DFT results

Within DD-r2SCANH with spin-orbit coupling, CaGaO(BO₃) (space group Ccc2) is found to have a theoretical E_gap of 7.98 eV.
Within r2SCAN, BaCrTeO₆ (space group C2) is found to have a theoretical E_gap of 0.93 eV.
Li₃Zn₂SbO₆ (space group C2/m) was studied in HSE06, where its theoretical E_gap equals 4.60 eV.
Ca₅Nb₄O₁₅ (space group P3̄c1) was studied in HSE06, where its theoretical E_gap equals 4.25 eV.
ordered Mg₀.₇₅Hg₀.₂₅S (space group P4̄3m) was studied in PBE0, where its theoretical E_gap equals 3.67 eV.
In the lab, CoP3 (Im-3) shows a band gap of 0.43 eV (skutterudite, 298 K). Within r2SCAN, skutterudite CoP₃ is found to have a theoretical E_gap of 0.00 eV.
SrZn₅ (space group Pnma) was studied in r2SCAN, where its theoretical E_gap equals 0.00 eV.
Within HSE06, CsPrHgSe₃ (space group Cmcm) (remark: 4f levels left out) is found to have a theoretical E_gap of 2.26 eV.
Within HSE06, Sm₃SiS₆Cl (space group P2₁) (remark: 4f levels left out) is found to have a theoretical E_gap of 2.67 eV.
ordered Ag₂Mg₀.₁₂₅Zn₀.₈₇₅SiSe₄ (space group I4̄) was studied in r2SCANh, where its theoretical E_gap equals 2.04 eV.
Within HSE06, LiGe₃AsTe₅ (space group Cm) is found to have a theoretical E_gap of 0.55 eV.
CoAs2O6 (space group P-31m) was studied in HSE06, where its theoretical E_gap equals 4.27 eV.
LaGeSbO6 (space group P312) was studied in HSE06, where its theoretical E_gap equals 5.57 eV.
SrAu₂O₄ (space group I4₁/a) was studied in HSE06, where its theoretical E_gap equals 3.28 eV.
ordered CaSn₀.₀₆₂₅Ge₀.₉₃₇₅O₃ (space group P1̄) was studied in r2SCANh, where its theoretical E_gap equals 3.84 eV.
NbZnAl₂ (space group P4/mmm) was studied in r2SCAN+rVV10, where its theoretical E_gap equals 0.00 eV.